free-standing HfO2 slab (parent phase: polar orthorhombic Pca21, orientation: (011), cation layers: 8), polar axis along c, 4 H2O adsorbed on each surface and 1 H⁺ transferred from the positive to the negative surface per 37 Å² cell by r2SCAN+rVV10 (remark: not checked against measurements) => interlayer spacing between cation layers 1 and 2 (numbered from the positively polarized surface) 1.655 angstrom, interlayer spacing between cation layers 2 and 3 (numbered from the positively polarized surface) 1.836 angstrom, interlayer spacing between cation layers 3 and 4 (numbered from the positively polarized surface) 1.757 angstrom, interlayer spacing between cation layers 4 and 5 (numbered from the positively polarized surface) 1.785 angstrom, interlayer spacing between cation layers 5 and 6 (numbered from the positively polarized surface) 1.774 angstrom, interlayer spacing between cation layers 6 and 7 (numbered from the positively polarized surface) 1.789 angstrom
underdense amorphous InGaZnO4 of density 4.75 g/cm³, In atom (neighbours O at 2.05, 2.06, 2.07, 2.12 and 2.56 Å; nearest metal Ga at 3.07 Å; 2.69 Å from the defect) at interstitial H (charge 0; as H on metal; nearest metals Zn at 1.8 Å, Zn at 1.8 Å, In at 2.7 Å, Ga at 2.9 Å and In at 3.1 Å) by LAK on r2SCAN geometries (remark: a learned potential made the glass; the structure isn't a minimum in HSE06; this form is never the stable one in HSE06) => Ns↑ − Ns↓ in the atom's PAW sphere -0.002 electrons, p spin population ρp inside the atom's PAW sphere -0.003 electrons, d-projected spin population within the atomic PAW sphere 0.000 electrons
clean TiN(100) surface, In atom (bonded to 3 C, and to N of the surface) of intact adsorbed InMe3, adsorbed at an areal density of 0.86/nm² by PBEsol ΔSCF on r2SCAN+rVV10 geometries (remark: not checked against measurements; the hole is probably overscreened in this small cell) => core-level In 3d5/2 binding-energy shift (relative to In bonded to 3 C in gaseous InMe3, after adding the adsorbate-free surface's work function) -2.74 eV
diamond cubic Si (Fd-3m), Ni on Si's site, charge -1, spin 1/2, about Cs symmetry, nucleus: Si with 4 Si at 2.35 to 2.36 Å, 3.85 Å from the atom with the most spin, mean of 2 alike by r2SCAN on HSE06 geometries (remark: not the lowest state that a search found; the ground state is unsure) => site spin magnetisation (Voronoi-cell integration) 0.036 electrons